bare Ru(0001) slab, reaction [C5H14NSi]* + HfCp(NMe2)3 → NMe2* + [C5H14NSi]Hf(C5H5)(NMe2)2* (HfCp(NMe2)3 = (cyclopentadienyl)tris(dimethylamido)hafnium) at a full inhibitor layer of (dimethylamino)trimethylsilane (bound by SiMe3(NMe2) → SiC5H14N* + ½ H2; 1.9 per nm²), supercell area of 1.57 nm² / rev-vdW-DF2//r2SCAN+rVV10 (remark: not checked against measurements; from a constrained structure, not a true saddle) / activation barrier (from the adsorbed state) 3.35 eV
bare Cu(111) slab, reaction Ta(NMe2)5 → C10H29N5Ta* + H* (by C-H scission; Ta(NMe2)5 = pentakis(dimethylamido)tantalum) at a full inhibitor layer of aniline (bound by aniline → C6H6N* + ½ H2; 5.4 per nm²), less one molecule per cell,, supercell area of 1.48 nm² / optB88-vdW//r2SCAN+rVV10 (remark: not checked against measurements; from a constrained structure, not a true saddle) / transition-state energy (relative to the separated reactants) 2.79 eV / activation barrier (from the adsorbed state) 3.67 eV / shift of the transition-state energy by the inhibitor (inhibited less uninhibited surface, each at its best site) 3.37 eV
W(110)-(2×1)-O (0.5 ML, threefold hollow sites), reaction [C6H6N]* + MoO2Cl2 → Cl* + [C6H6N]MoO2Cl at a full inhibitor layer of aniline (bound by aniline → C6H6N* + ½ H2; 3.5 per nm²), supercell area of 1.70 nm² / r2SCAN+rVV10 (remark: an unconfirmed saddle) / reacting Mo-N distance at the transition state 2.82 Å / reacting Mo-Cl distance at the transition state 2.69 Å / reacting Cl-W distance at the transition state 2.63 Å / reacting N-W distance at the transition state 2.96 Å
a-SiO2 with 4.1 F/nm², reaction F* + MoOCl4 → MoOFCl4* (bound by one of its O in the place of that F), supercell area of 1.45 nm² / rev-vdW-DF2//r2SCAN+rVV10 (remark: not checked against measurements; one patch of a glass that a learned potential made; the slab has a lower form) / reaction energy (from the separated reactants to the adsorbed products) 0.15 eV
clean TiN(100), reaction CCTBA → Co2(CO)5(C6H10)* + CO* (CCTBA = dicobalt hexacarbonyl tert-butylacetylene) at a full inhibitor layer of butanethiol (bound by BuSH → C4H9S* + ½ H2; 5.6 per nm²), 1.78 nm² surface unit cell, gas-phase pressure of 10 Pa / transition-state theory on r2SCAN+rVV10 (remark: not checked against measurements; from a constrained structure, not a true saddle; its electronic state is in doubt; the reference layer relaxed to a lower form; with estimated vibrations) / log10 of the prefactor of the reaction from the adsorbed state in s⁻¹ (250 °C) 12.9 / log10 of the rate constant of the reaction from the adsorbed state in s⁻¹ (250 °C) -50.4
amorphous HfO2 with 6.7 OH per nm², reaction GeCl4 → GeCl3* + Cl*, 1.19 nm² cell / rev-vdW-DF2//r2SCAN+rVV10 (remark: r2SCAN+rVV10 missed its lab check on barriers; a higher saddle may lie on the way; a lower path may exist; one patch of a glass that a learned potential made) / activation barrier (from the adsorbed state) 0.63 eV / transition-state energy (relative to the separated reactants) -0.37 eV
bare cubic TaN(100), distorted, reaction HfCl4 → HfCl3* + Cl* at a full inhibitor layer of 3-hexyne (bound by hexyne → C6H9* + ½ H2; 3.2 per nm²), supercell area of 1.54 nm² / optB88-vdW//r2SCAN+rVV10 (remark: not checked against measurements; from a constrained structure, not a true saddle; its electronic state is in doubt; the ideal slab's distortion is peculiar to this cell; the inhibitors move aside, over an unknown barrier) / transition-state energy (relative to the separated reactants) 1.03 eV / activation barrier (from the adsorbed state) 1.63 eV
hydroxylated hexagonal La2O3(0001), with 10.0 OH per nm², reaction [C6H6N]* + MoO2Cl2 → Cl* + [C6H6N]MoO2Cl at a full inhibitor layer of aniline (bound by aniline + OH* → C6H6N* + H2O; 3.3 per nm²), 1.20 nm² cell / rev-vdW-DF2//r2SCAN+rVV10 (remark: not checked against measurements; other bonds change too; the slab has a lower form; the surface has many forms, and lower ones may exist) / reaction energy (from the separated reactants to the adsorbed products) -1.50 eV
bare Pt(111), reaction Hf(MeCp)2Me(OMe) → C14H19HfO* + H* (by C-H scission; Hf(MeCp)2Me(OMe) = methoxo(methyl)bis(methylcyclopentadienyl)hafnium), 1.07 nm² cell / optB88-vdW//r2SCAN+rVV10 (remark: r2SCAN+rVV10 missed its lab check on barriers; its electronic state is in doubt) / activation barrier (from the adsorbed state) 1.04 eV / transition-state energy (relative to the separated reactants) -0.86 eV
bare Mo(110), Si(NCO)4 adsorbed on a full inhibitor layer of butanethiol (bound by BuSH → C4H9S* + ½ H2; 5.9 per nm²), less one molecule per cell,, 1.54 nm² cell / transition-state theory on optB88-vdW//r2SCAN+rVV10 (remark: not checked against measurements; with estimated vibrations) / log10 of the rate constant of molecular desorption in s⁻¹ (150 °C) 10.5 / log10 of the rate constant of molecular desorption in s⁻¹ (250 °C) 11.9 / log10 of the rate constant of molecular desorption in s⁻¹ (350 °C) 12.9
β-Si3N4(0001) with Cl and NH coverages of 6.0 and 6.0 nm⁻², reaction N-H* + RuCp2 → N-Ru(C5H5)* + CpH (RuCp2 = bis(cyclopentadienyl)ruthenium), supercell area of 1.50 nm² / ωB97M-V//r2SCAN+rVV10 (remark: r2SCAN+rVV10 missed its lab check on barriers; a higher saddle may lie on the way) / activation barrier (from the adsorbed state) 5.27 eV / transition-state energy (relative to the separated reactants) 4.75 eV
hydroxylated monoclinic ZrO2(-111), with 4.5 bridging OH per nm², tetrakis(dimethylamido)zirconium adsorbed on a full inhibitor layer of butanethiol (bound by BuSH + OH* → C4H9S* + H2O; 3.0 per nm²), less one molecule per cell,, 1.33 nm² cell / transition-state theory on HSE06-D3(BJ)//r2SCAN+rVV10 (remark: not checked against measurements; it binds more strongly between the inhibitors; with estimated vibrations) / Arrhenius activation energy of molecular desorption (250 °C) 1.56 eV / log10 of the rate constant of molecular desorption in s⁻¹ (150 °C) 6.6 / log10 of the rate constant of molecular desorption in s⁻¹ (250 °C) 10.2 / log10 of the rate constant of molecular desorption in s⁻¹ (350 °C) 12.6
disordered RuO2 layer on Ru(0001), with 3.8 OH per nm² (a model of ruthenium's native oxide), reaction O-H* + Hf(NMe2)4 → O-Hf(NMe2)3* + HNMe2 (Hf(NMe2)4 = tetrakis(dimethylamido)hafnium) at a full inhibitor layer of acetylacetone (enol) (bound by Hacac + OH* → C5H7O2* + H2O; 2.5 per nm²), less one molecule per cell,, 1.57 nm² cell, gas at 10 Pa / transition-state theory on rev-vdW-DF2//r2SCAN+rVV10 (remark: not checked against measurements; an unconfirmed saddle; its electronic state is in doubt; one patch of a glass that a learned potential made; other bonds change too; with estimated vibrations) / Arrhenius activation energy of the reaction from the adsorbed state (250 °C) 0.23 eV / log10 of the rate constant of the reaction from the adsorbed state in s⁻¹ (250 °C) 7.8 / log10 of the reverse rate constant in s⁻¹ (250 °C) 1.6 / log10 of the reaction probability per collision (250 °C) -0.2
hydroxylated wurtzite ZnO(0001), with 5.6 bridging OH per nm², MoF6 adsorbed, 1.08 nm² cell, gas at 10 Pa / transition-state theory on optB88-vdW//r2SCAN+rVV10 (remark: not checked against measurements; includes a rearrangement of the surface; the polar slab has an unscreened field) / log10 of the equilibrium fractional coverage by the intact molecule, ignoring reactions (250 °C) 0.0
amorphous MoO3 surface bearing 4.1 OH groups per square nanometer, a model of the native oxide on Mo metal, reaction C4H12NSi* + H2O → C4H13NOSi + H* at a full inhibitor layer of bis(dimethylamino)dimethylsilane (bound by SiMe2(NMe2)2 + H* → SiC4H12N* + C2H7N; 2.0 per nm²), supercell area of 1.46 nm² / rev-vdW-DF2//r2SCAN+rVV10 (remark: r2SCAN+rVV10 missed its lab check on layers' densities and losses; one patch of a glass that a learned potential made) / reaction energy (from the separated reactants to the separated products) 0.84 eV
clean TiC(100), reaction RuO4 → RuO2* + O* + O*, 1.21 nm² surface unit cell, gas-phase pressure of 10 Pa / transition-state theory on rev-vdW-DF2//r2SCAN+rVV10 (remark: this method missed its lab check on sticking probabilities; a structure isn't fully relaxed; its electronic state is in doubt; the path was followed in a higher electronic state) / log10 of the rate constant of the reaction from the adsorbed state in s⁻¹ (250 °C) 3.5
Si0.5Ge0.5(100)(2×1) at 1 ML H coverage (one H on each dimer atom), reaction Ge-H* + MoCl5 → Ge-MoCl4* + HCl, 1.22 nm² surface unit cell, gas-phase pressure of 10 Pa / transition-state theory on HSE06-D3(BJ)//r2SCAN+rVV10 (remark: r2SCAN+rVV10 missed its lab check on sticking probabilities; one random arrangement of the alloy) / Arrhenius activation energy of the reaction from the adsorbed state (250 °C) 0.45 eV / log10 of the rate constant of the reaction from the adsorbed state in s⁻¹ (250 °C) 8.1 / log10 of the reverse rate constant in s⁻¹ (250 °C) 7.1 / log10 of the reaction probability per collision (250 °C) -0.1
a-Al2O3 with a surface OH coverage of 7.2 per nm², diethylzinc adsorbed on a full inhibitor layer of (dimethylamino)trimethylsilane (bound by SiMe3(NMe2) + H* → SiC3H9* + C2H7N; 2.7 per nm²), less one molecule per cell,, 1.11 nm² surface unit cell, gas-phase pressure of 10 Pa / transition-state theory on HSE06-D3(BJ)//r2SCAN+rVV10 (remark: not checked against measurements; one patch of a glass that a learned potential made; the slab has a lower form; with estimated vibrations) / log10 of the equilibrium fractional coverage by the intact molecule, ignoring reactions (250 °C) -2.4
(110)-oriented silicon terminated with one hydrogen per topmost surface atom, reaction Si-H* + MoOCl4 → Si-Cl* + MoHOCl3, supercell area of 1.25 nm² / r2SCAN+rVV10 (remark: not checked against measurements; the gaseous product is hardly bound there) / reaction energy (from the separated reactants to the adsorbed products) -0.10 eV